Simulation summary

Within GGA-PBE, a neutral N self-interstitial in beta-Si3N4 (28-atom cell) is found to have a net spin magnetisation per cell of 1 Bohr magnetons and a largest local magnetic moment (spin contribution) of 0.376 Bohr magnetons.
Within PBE+rVV10L, a substitutional Sn impurity at the Ga site (site 1 of 6) in In2Ga6Te3Se5 in P3m1 (5.56% Sn) (remark: doubtful) is found to have a net spin magnetisation per cell of 0.334 Bohr magnetons and a largest local magnetic moment (spin contribution) of 0.046 Bohr magnetons.